Simulation summary

r2SCAN gives KLi3AgNBr2 in R3m an atomic volume of 20.1 Å³ per atom.